Computed values

When the exit-channel complex of the gas-phase NbHF₄ + AlH₃ → NbH₂F₃ + AlH₂F ligand exchange (singlet spin state) is calculated with r2SCAN-D4//ωB97X-D3(BJ) (remark: not checked against measurements), the relative enthalpy ΔH at 298 K (isolated reactants taken as zero) is -159.8 kJ/mol.
When perovskite BaZrO3 with 1 Bi for Ba and 1 Na for Ba in 8 formula units (lowest arrangement found, stress-free, space group Pm, pseudocubic axes a ≤ b ≤ c) is calculated with DFT (LDA) (remark: the same calculation in r2SCAN+rVV10 missed its lab check; the cell is polar, so this may be a frozen ferroelectric's response), the ω_soft (E ∥ a) is 123 cm⁻¹, the polar soft-mode frequency ω_SM along b is 68 cm⁻¹, the soft-mode wavenumber along c is 124 cm⁻¹, the relative contribution of the soft mode to the lattice dielectric constant along a is 0.12, the Δε_soft/ε_ion along b is 0.15 and the fraction of the c-axis ionic permittivity due to the soft mode is 0.14.
When the aqueous cleavage of the Ga-N bond of Ga(NH₂)₂(NH₃)-NHGa(NH₂)₂(NH₃) (a cluster model of GaN) by H₂O₂ (keeping its O-O bond) (pathway with the entering group first bound to the metal, at 1 M etchant with 3 more explicit waters) is calculated with ωB97M-V/SMD//B3LYP-D4 (remark: this method missed its lab check; the change with temperature is unreliable; the metal has fewer neighbors than in many solids, so may react far more easily than its film; the metal may hold too few waters; ωB97M-V's barriers on metals are below measured ones; forms with a further bridge, which can be much lower, were left out), the Gibbs energy of activation at 80 °C taken as the largest increase from the reactants or any preceding minimum is 45.6 kJ/mol and the log₁₀(k_TST/s⁻¹) per bond (80 °C, [etchant] = 1 M) is 6.1.
When interstitial H near the interface of SiO2 on Si(001) under 1.5% biaxial tension (1.2 Å into the amorphous SiO2 from interface 1, bonded to 1 Si at charge +1, bonded to 1 H at charge -1, Fermi level at the VBM of Si, against H2 molecules) is calculated with HISS (remark: one site in one model; its rebonding leaves an atom further out short of a bond; the H stays a proton, with its electrons on the stack's own atoms; not checked against measurements), the formation energy, charge state 0 is 1.21 eV.
When a surface N atom (bonded to H and Si, and to C of the adsorbate; donating an H bond to N; 0.6 Å below the adsorbate-free surface's top heavy atom) beside reacted 2,2,6,6-tetramethyl-3,5-heptanedione (enol) (inserted into a surface Si-N bond) on amorphous Si3N4 with 4.3 NH2 and 4.3 NH per nm² (coverage 0.43 per nm²) is calculated with PBEsol ΔSCF on r2SCAN+rVV10 geometries (remark: its lab check passed, but had no case like this; one small patch, and a learned potential made the glass; the surface is metastable, as it has a lower form; other products may be lower), the N 1s binding energy (referenced to the vacuum level of the adsorbate-free surface, calibrated to one measured line) is 401.68 eV and the N 1s CLS relative to the substrate component is 0.51 eV.
We ran r2SCAN+rVV10 on one NH3 molecule in vitreous Si₄O₅N₂ (at one cell's bottleneck, in a ring of 7 Si, 3 N and 4 O atoms, centred 1.95 Å from the nearest atom of the undisturbed glass, closest contact H to O 2.32 Å) (remark: not checked against measurements; a learned potential made the glass) and found that its percolation barrier for permeation through the glass, measured from the free gas is 0.57 eV, its diffusion activation energy E_D (maximum along the most favourable pathway through the glass, measured from the most stable site) is 2.58 eV and its change in the permeation barrier due to zero-point motion is 0.11 eV.
When Cd on Ga's site next to Zn on Ga's site in zinc-blende GaP (F-43m) (charge -1, spin 1/2, about Cs symmetry, nucleus: Cd with 4 P at 2.48 to 2.55 Å, part of the defect, 2.55 Å from the atom with the most spin) is calculated with PBEsol on HSE06 geometries, the spin density integrated over the atom's Voronoi cell is 0.040 electrons.
When W(110) + 3.5 N/nm² (adsorbed on the bare surface) (A = 0.85 nm² per surface cell) is calculated with r2SCAN+rVV10, the number of broken back bonds per cell is 0.
When the H₃PO₄-aided attack of water that breaks the Ge–Ge bond of the Ge cluster model Ge(GeH₃)₂(OH)-GeH₃ in the aqueous phase (adduct-free direct alternative to the lowest reaction path identified, at 1 M etchant with 3 more explicit waters) is calculated with r2SCAN-D4/SMD//B3LYP-D4 (remark: this method missed its lab check; ωB97M-V's barriers for Ge and SiGe are far above those from measured etch rates), the Gibbs energy of activation at 25 °C taken as the largest increase from the reactants or any preceding minimum is 141.6 kJ/mol.
When an O atom (bonded to 4 In; 2.77 Å from the defect) at interstitial H (charge -1; as H on metal; nearest metals In at 1.9 Å, In at 2.0 Å, In at 2.9 Å, In at 3.1 Å and In at 3.3 Å) in amorphous In-Zn mixed oxide with a molar In-to-Zn ratio of 5:1 is calculated with DFT-r2SCAN (remark: not checked against measurements; a learned potential made the glass; usually not the lowest form at this charge; includes a lasting rearrangement of the glass; without the cell's charged background, about 0.2 eV higher per unit of positive charge; with the core hole its sign may differ), the O 1s XPS binding energy shift (initial-state approximation) referenced to the mean of all O sites in the defect-free film is 0.37 eV and the initial-state ΔBE(O 1s) vs. the same atom without the defect is -0.06 eV.
We ran transition-state theory on r2SCAN+rVV10 on a single Zn adatom on Si(100)-(2×1), with one Cl on each dimer atom (remark: this method missed its lab check on barriers; it may desorb before it hops) and found that its single-path hopping rate in the most favourable direction at 25 °C is 380 s⁻¹, its single-path hopping rate in the most favourable direction at 100 °C is 37000 s⁻¹, its single-path hopping rate in the most favourable direction at 250 °C is 6.9e+06 s⁻¹ and its single-path hopping rate in the most favourable direction at 400 °C is 1.3e+08 s⁻¹.
When the reaction O-H* + O-Hf(C5H5)(NMe2)2* → (O)2Hf(C5H5)(NMe2)* + HNMe2 (later ligand exchange; following O-H* + HfCp(NMe2)3 → O-Hf(C5H5)(NMe2)2* + HNMe2; the grafted Hf is bonded to two O and one OH of the surface) on hydroxylated m-ZrO₂(001) with 7.5 bridging OH groups per nm² (lateral cell area of 1.07 nm²) is calculated with rev-vdW-DF2//r2SCAN+rVV10 (remark: r2SCAN+rVV10 missed its lab check on barriers; the path ends above the lowest product, and the step's own rise may be far lower), the ΔE‡_overall, largest rise from any state to a subsequent one, desorption step included is 0.79 eV.